Simulation summary

[rev-vdW-DF2] subsurface interstitial O under the Si-terminated MnP-type RhSi(011) surface, axes b < a < c, the most weakly bound atom of an adsorbed layer of 10.1 O atoms/nm² (8 per cell), with the others left on the surface, most stable site 2.15 to 4.3 Å deep (remark: the layer reconstructs the surface, and other reconstructions may be lower; a whole plane shifted sideways, so it may depend on the slab's size): smallest of the three oxygen vibration frequencies in the rigid-lattice approximation = 254 cm-1, vibrational wavenumber of O in the frozen host (intermediate mode of three) = 558 cm-1, ν_max(O) (highest of 3 modes, fixed host) = 576 cm-1
[r2SCAN] MoC [P-6m2], dissolved Ge, rich limits set by the pure elements or spontaneous vacancies, ignoring other compounds (remark: this method missed its lab check; this route is in doubt): activation energy for Mo-vacancy-mediated diffusion at equilibrium under Mo-rich conditions, referenced to the most stable site = 9.73 eV, activation energy for Mo-vacancy-mediated diffusion at equilibrium under C-rich conditions, referenced to the most stable site = 8.45 eV
[RPBE//rev-vdW-DF2] adsorbed Ru(CO)₅ on Ru(0001) with preadsorbed O at 10.1 atoms/nm², 1.59 nm² cell (remark: the same calculation in rev-vdW-DF2 missed its lab check on clean surfaces; an adsorbed state may be short-lived): ΔE_ads (negative for stable adsorption) = 0.03 eV
[G0W0@ωB97X-D3(BJ)//ωB97X-D3(BJ)] gaseous CoOBr2, name: dibromooxocobalt (remark: not checked against measurements): IE of occupied level 7, numbered from the top with degenerate levels merged = 11.6 eV, IE of occupied level 8, numbered from the top with degenerate levels merged = 11.8 eV, IE of occupied level 9, numbered from the top with degenerate levels merged = 12.3 eV, IE of occupied level 10, numbered from the top with degenerate levels merged = 12.8 eV, IE of occupied level 11, numbered from the top with degenerate levels merged = 12.9 eV, IE of occupied level 12, numbered from the top with degenerate levels merged = 13.3 eV
[RPBE//rev-vdW-DF2] SiH3SiH2 adsorbed on Si-terminated tetragonal WSi2(112) precovered with 12.9 O per nm², 1.24 nm² cell (remark: the same calculation in rev-vdW-DF2 missed its lab check on clean surfaces; the surface itself rearranges; may include a further rebuilding of the surface): formation energy relative to SiH₄(g) and H₂(g) = 0.57 eV, adsorption energy relative to that on the clean surface (positive = destabilized) = 0.98 eV
[r2SCAN+rVV10//rev-vdW-DF2] the reaction CH2CCHC(CH2)O* → CH2C(O)CHCCH* + H* on Al-terminated NiAl(100) (remark: the same calculation in rev-vdW-DF2 missed its lab check): intrinsic activation energy of the surface step, from the adsorbed reactant = 0.70 eV
[ωB97M-V/SMD//B3LYP-D4] oxidative reaction of H₂SO₅ with the Ge–H bond of Ge(SiH₃)₃–H (a molecular model of SiGe) in aqueous medium, 3 further explicit waters, etchant at 1 mol/L, its parts already together, one-step oxidation (remark: this method missed its lab check): ΔG of the reactant complex vs. separated reactants (25 °C) = 35.7 kJ mol⁻¹, Gibbs free energy of the product complex relative to the separated reactants at 25 °C = -360.9 kJ mol⁻¹
[r2SCAN] substitutional copper on an niobium site in a-NbN, mean over sites (remark: not checked against measurements; a learned potential made the glass; some hops differ from the host atom's; only 1 site gave a value; sites were chosen for an easy hop of the host's atom): binding energy of the solute–V_Nb pair at neighbouring sites (positive = bound) = -0.09 eV
[RPBE] B1 TaC, Zr–vacancy defect pair (Zr_Ta–V_Ta), in the lowest form on its migration path (remark: a rival form or path lies close; not checked against measurements): algebraically smallest eigenvalue of Pij, the elastic dipole tensor (positive if the crystal expands) = 0.3 eV, intermediate principal elastic dipole component (sign convention: positive = expansive) = 1.3 eV, maximum eigenvalue of the elastic dipole tensor Pij (positive = expansive) = 1.3 eV
[optB88-vdW//rev-vdW-DF2] bond scission in adsorbed SiF₂I₂ yielding SiF₂I* + I* on the Si/Ti-terminated (131) plane of the C54 polymorph of TiSi₂ (Miller indices for a < b < c) (remark: the same calculation in rev-vdW-DF2 missed its lab check; it probably has a faster way to split; no saddle, as the path falls straight to the products; a reactant or product has no intact minimum): E_max(proposed path) − E(gas-phase reactant) = -2.35 eV
[RPBE//r2SCAN+rVV10] α-cristobalite SiO2(101) with 4.9 single silanols per nm², reaction B-O-H* + ZrCl4 → B-O-ZrCl3* + HCl (next cycle's ligand exchange; following O-H* + BCl3 → O-BCl2* + HCl and then O-BCl2* + H2O → O-BCl(OH)* + HCl and then O-BCl(OH)* + H2O → O-B(OH)2* + HCl; the grafted B is bonded to one O of the surface), 1.63 nm² cell (remark: r2SCAN+rVV10 missed its lab check on barriers): activation energy from the adsorbed state = 0.67 eV, transition-state energy relative to the separated reactants = 0.82 eV, transition-state energy relative to the adsorbed products = 0.34 eV, effective barrier with desorption included (largest climb from any state to a later one along the reaction path) = 0.82 eV
[optB86b-vdW] SnS₂-supported ZrSSe layer (Se-Zr-S bottom to top) in AbC BcA registry, sites lettered from the bottom, anions in capitals, strained to a common lattice (remark: not checked against measurements; sensitive to the choice of valence shells): total energy referenced to the AbC AbC stacking order = 19.69 meV per unit cell, interlayer separation measured between the facing planes of atoms = 3.057 Å
[r2SCAN molecular dynamics] MoS₂, PKA on the S sublattice, 2H polytype, bonded to 3 Mo, 150-atom cell at 0 K, at r2SCAN+rVV10's lattice, kicked about 3° off [0001], 47° from pointing at a bonded neighbour, on a line that passes 0.2 Å from the S atom 3.1 Å ahead, one trajectory after a recoil of 32.6 eV: excess potential energy over the defect-free crystal at t = 4.06 fs = 3.01 eV, excess potential energy over the defect-free crystal at t = 5.77 fs = 5.96 eV, excess potential energy over the defect-free crystal at t = 8.54 fs = 11.16 eV, excess potential energy over the defect-free crystal at t = 11.67 fs = 15.29 eV, excess potential energy over the defect-free crystal at t = 18.96 fs = 15.60 eV, excess potential energy over the defect-free crystal at t = 26.11 fs = 8.82 eV
[DD-r2SCAN + one-dimensional multiphonon theory with HSE06 coupling] ZnO, S–vacancy defect pair (S_O–V_O), net spin 0 μB at charge +2 and 1 μB at charge +1, in a metastable form at charge +1 (remark: one charge is never the lowest (negative U); from an extrapolated curve; near or past the s-wave limit, so it only shows fast capture; such values missed their lab check badly, and real capture can be far faster): direct multiphonon electron capture cross-section at room temperature, charge state +2 = 6.4e-12 cm²
[PBEsol on r2SCAN geometries] Al [No. 225], substitutional K (K_Al) (remark: not checked against measurements): E_sol(K) vs. bulk K = 2.81 eV
[LDA on r2SCAN+rVV10 geometries] freestanding Hf₀.₅Zr₀.₅O₂ membrane with (001) faces and 6 cation layers, derived from the polar oIII polymorph (Pca2_1), polar axis c, Hf and Zr in alternate planes, 1×2 cell, with 2 × (OH⁻ added on the positive face and H⁺ added on the negative face), doped with 1 Be for Hf and 1 O vacancy per 53 Å² cell, dopants in the outermost cation layer at the polarization's negative face (remark: the same calculation in r2SCAN+rVV10 missed its lab check; includes a lasting rearrangement of the host; the doped film is only metastable with the dopants in the middle; includes a rearrangement of a face with the dopants in the middle): Be segregation energy relative to the film centre, negative when favourable = -1.961 eV per Be
[HSE06-D3(BJ)//r2SCAN+rVV10] H-terminated Si(100)-(2×1) with one H per dimer atom, reaction Si-H* + AlMeCl2 → Si-AlCl2* + CH4 (ligand exchange on a hydrogen-ended surface), 1.18 nm² cell (remark: its k-points omit Γ, so the gap may be too wide): calculated thin-slab band gap including surface states before the reaction = 2.12 eV, pre-reaction HOMO level of the slab relative to E_vac = -5.50 eV, slab LUMO energy relative to vacuum before the reaction step = -3.38 eV, calculated thin-slab Eg at the TS including surface states = 2.13 eV, calculated thin-slab Eg including surface states after reaction and desorption of any gaseous byproduct = 2.12 eV, E_HOMO − E_vac of the slab after the reaction step with any gaseous product removed = -5.86 eV
[HSE06] interstitial F near the interface of amorphous HfO2 on amorphous InGaZn4O7, 1.9 Å into the amorphous HfO2 from interface 1, bonded to 3 Hf at charge +1, bonded to 4 Hf at charge -1 (remark: one site in one model; includes a wider rearrangement of the stack; involves a charge at which the stack's own anions bond to each other; the defect moves or rebonds away from this site; this method missed its lab check; includes rebonding): mass-weighted distortion ΔQ (+1/-1) = 22.4 amu^½ Å
[r2SCAN+rVV10] otherwise clean (001) surface of GaAs in the β2(2×4) structure, reaction C2H5* + H* → C2H6(g) (recombinative desorption) at a threefold atom at the trench's edge and the dimer atom that it bears (Ga-C2H5 and As-H), 2.55 nm² cell (remark: the surface rearranged as it relaxed): d(C–H) at the TS (bond formed) = 1.62 Å, TS bond length of the Ga–C bond that is cleaved = 2.15 Å, TS bond length of the As–H bond that is cleaved = 1.81 Å, lower bound on the imaginary frequency of the transition state = 1143 cm-1
[G0W0@r2SCAN + r2SCAN relaxation energies] hafnon (HfSiO₄), Ta interstitial (Taᵢ) (remark: a lower state may be missing; spin-orbit coupling matters here, and is left out; less sure for a partly filled d or f shell; a charge may not be stable; the host's gap may be too narrow; not converged with the cell's size; not checked against measurements): (+1/0) defect level above the top of the valence band = 5.57 eV, (0/-1) defect level above the top of the valence band = 5.72 eV
[PBE0-D3(BJ) on r2SCAN+rVV10 geometries] Si₄O₅N₂ glass, reaction Si-N + H2 → Si-H + H-N of one molecule with one Si-N bond, at one 1.71 Å bond picked as typical, with the attacked Si bonded to 1 O and 3 N, and the leaving N to 3 Si at angles of 113° and 119° to the bond (remark: not checked against measurements; a learned potential made the glass): energy of the pre-reaction complex relative to the gas-phase molecule and the bare glass = -0.10 eV
[rev-vdW-DF2//r2SCAN+rVV10] unpassivated In₀.₅Ga₀.₅As(110) surface, etch step *Ga + *AsH2 + HBr(g) → *Ga-Br + AsH3(g) (HBr turning AsH2 into AsH3, with its Br going to Ga; once the site has reacted with 2 HBr), 1.46 nm² cell (remark: not checked against measurements; a better way to the gas may need less; a higher saddle may lie on the way; a lower path may exist; includes a rearrangement after desorption; the alloy is an ordered stand-in): effective barrier (largest energy rise from an earlier to a later state along the pathway, including desorption) = 0.61 eV
[HSE06 at r2SCAN's lattice] β-Ga₂O₃, Be dopant on a Ga site (Be_Ga), charge -1, at a 4-fold site of Ga, Cs symmetry: average distance between the defect Be atom and 3 neighboring O atoms = 1.659 Å
[rev-vdW-DF2] Ir(CH₂CHCH₂)₃* + O* → Ir(CH₂CHCH₂)₂(CH₂CHCH)* + OH* on Ir(211) (7.7 O/nm² precoverage), 1.82 nm² cell (remark: this method missed its lab check on clean surfaces' barriers; a lower path, on which other bonds change too, may exist; it binds differently on the clean surface; the clean surface's cell may differ in width): change in transition-state energy from the clean surface, with both energies relative to the gas = 3.85 eV
[r2SCAN-D4/SMD//B3LYP-D4] HF₂⁻-mediated In–N bond scission in the InN model cluster InCl₂(H₂O)-NHIn(OH)₂(H₂O) in water, 3 further explicit waters, etchant at 1 mol/L, a path on which the metal first binds the new group (remark: this method missed its lab check; the metal has fewer neighbors than in many solids, so may react far more easily than its film; the metal may hold too few waters; ωB97M-V's barriers on metals are below measured ones; forms with a further bridge, which can be much lower, were left out): activation free energy at 25 °C (largest rise from the reactants or any earlier minimum, on or off the pathway) = 62.5 kJ mol⁻¹, common logarithm of the transition-state theory (TST) rate per bond per second in 1 molar etchant at 25 °C = 1.8
[PBEsol on r2SCAN geometries] clean (110)-oriented tungsten surface, one impact of a neutral 25 eV H atom, incident along the normal, on a line that passes 0.87 Å from W at the top and 0.84 Å from W 2.1 Å below the top, slab at 0 K, at the moment of the greatest force on the projectile (remark: not checked against measurements; one trajectory, not a mean; leaves out the loss to the electrons, which may be larger): relative potential energy (reference: substrate at rest, projectile far from the surface) = 20.68 eV
[r2SCAN+rVV10//rev-vdW-DF2] reaction RhCp(CO)2* → Rh(CO)2* + (Cp)* on Rh(211) precovered with 7.9 NH per nm², 1.78 nm² cell (remark: the same calculation in rev-vdW-DF2 missed its lab check on clean surfaces' barriers; the slab's lower magnetic state isn't used; the clean surface's value is doubtful): change in transition-state energy from the clean surface, with both energies relative to the gas = 2.52 eV
[r2SCAN ΔSCF on HSE06 geometries] HfO₂ on (001) silicon, Si atom (bonded to 1 H at 1.51 Å, 1 O at 1.65 Å and 2 Si at 2.39 to 2.42 Å; bonded to the added H; 0.1 Å into the Si from the interface) at an O vacancy with added 2 H (charge 0; at the interface) in a stack (remark: atoms' shifts narrowly missed their lab check; one small model of the interface; the frozen core made Si's shifts 12% too large in test molecules): Si 2p binding energy shift with respect to the same atom without the defect = -0.61 eV
[transition-state theory on r2SCAN+rVV10] isolated Pd adatom at the A step of stepped Cu(111) (square microfacet) (remark: this method missed its lab check on barriers): hopping rate per path along the step edge, at its foot, at 25 °C = 970000 s⁻¹, hopping rate per path along the step edge, at its foot, at 100 °C = 2e+07 s⁻¹, hopping rate per path along the step edge, at its foot, at 250 °C = 6.1e+08 s⁻¹, hopping rate per path along the step edge, at its foot, at 400 °C = 4.1e+09 s⁻¹
[r2SCAN] interstitial H in amorphous In2O3 (in cells of 150 atoms), 150-atom sample no. 1 (remark: a learned potential made the glass; not checked against measurements; the RPA puts such levels lower in energy): E_CBM − ε(+1/-1) for the lowest-energy site at each q (hydride only at q = -1) = -1.60 eV
[rev-vdW-DF2] the reaction Mo(C6H6)2(NH3)* → Mo(C6H6)(NH3)* + C6H6* on Mo/N-terminated β-Mo2N(001) (remark: this method missed its lab check; an adsorbate's ring lies on the surface, and has nearly left its metal): intrinsic activation energy of the surface step, from the adsorbed reactant = 0.69 eV
[DD-PBE0 on HSE06 geometries] o-HfO₂ [No. 29], Y–Zr defect pair (Y_Hf–Zr_Hf), charge +1, spin 1, about C1 symmetry, nucleus: O with 3 Hf at 2.13 to 2.27 Å and 1 O at 2.34 Å, with the most spin (remark: the electron may be partly the host's own): ¹⁷O A_iso = -25.2 MHz, ¹⁷O dipolar hyperfine coupling T (A∥ = a_iso + 2T) = -44.5 MHz, oxygen-17 quadrupole coupling constant (QCC) = -8.63 MHz, Voronoi atomic spin population ρ = 0.570 electrons